Computed values

Calculations on CsF6KPb (No. 156) with HISS (remark: doubtful: the cell and its end members may not have kept one structure) yield an energy of mixing from Cs2PbF6 and K2PbF6 in the P-3m1 structure of 12.29 meV/atom.